Calculated properties

[PBEsol on HSE06 bands+SOC] InAl₂NP₂ [I-4m2], -1.5% uniaxial strain along [001]: electron mobility at 300 K (mean over directions) = 1646 cm²/(V s), electron mobility at 300 K (along the stress) = 2192 cm²/(V s), electron mobility at 300 K (across the stress, on average) = 1373 cm²/(V s), hole mobility at 300 K (mean over directions) = 140.5 cm²/(V s), hole mobility at 300 K (along the stress) = 85.41 cm²/(V s), hole mobility at 300 K (across the stress, on average) = 168.1 cm²/(V s)